Task: estimate the DFT-r2SCAN result for Ba2CuSi in R3m.
Answer: ρ 4.07 g/cm³, E_compound − E_competing phases 17 meV/atom, cohesion energy 3.47 eV atom⁻¹ and D(EF) 0.63 per eV per atom

Task: estimate the DFT code (PBEsol) result for an annealed (1250 °C, 0.02 s) Si stack of 20 nm with As at 4×10²⁰ per cm³ atop a substrate with Ga at 1×10¹⁷ per cm³.
Answer: amount of drive-in 4.88 nm, sheet resistance Rsq 280 Ω/sq, inverse slope of the doping profile at the junction 0.475 nm/decade and surface concentration of electrically active dopant 22.2 10¹⁹ cm⁻³

Task: estimate the DFT-HSE06 result for trigonal Zn4PbCl12 in P312.
Answer: calculated band gap 2.70 eV

Task: estimate the DFT-r2SCAN result for Ge: germanium with 2 O added and 1 Ge removed, in charge state −2, structure 58caa9.
Answer: energy relative to the starting structure -0.43 eV

Task: estimate the DFT-PBEsol result for orthorhombic Sn3Rh3ZrTh2 in Amm2.
Answer: mean atomic volume 20.9 Å3/atom

Q: What does DFT-r2SCAN give for the (0001) surface of Na2MgPb in P63/mmc?
A: The work function is 2.14 eV.

In experiments on W2C (phase not stated), the work function is 4.58 eV (thermionic emission).
Task: estimate the DFT-r2SCAN result for a trigonal W2C(10-11) slab in P-31m.
Answer: work function 4.01 eV

Task: estimate the HSE06 with charged-cell correction result for 4H-SiC, doped with 10^18 cm⁻³ Be, grown at 1925 °C with anion share 1.
Answer: acceptor transition level relative to the VBM 0.377 eV

Q: What does DFT-HSE06 give for Sr3SiO5 in P4/ncc?
A: The calculated band gap is 5.56 eV.

Q: What does VASP (PBEsol with hybrid band edges) give for Ge co-doped with Be (10^20.21 cm⁻³) and C (10^15 cm⁻³) and grown at 450 °C?
A: The log10 hole carrier concentration (cm-3) is 19.70, the log10(compensating charge concentration [cm^-3]) is 12.26 and the thermodynamic supersaturation is 1.39 eV.

Q: What does DFT-r2SCAN give for tetragonal Eu2O2Br in I4/mmm?
A: The mean atomic volume is 21.1 Å3/atom.

Task: estimate the DFT-HSE06 result for cubic ZrHfBa2O6 in Fm-3m.
Answer: calculated Eg (direct) 4.91 eV